Simulation summary

(110) surface of rutile (P42/mnm) GeO2, bare, lowest termination found
functional: r2SCAN+rVV10
remark: not checked against measurements
specific surface energy: 1.46 J m⁻²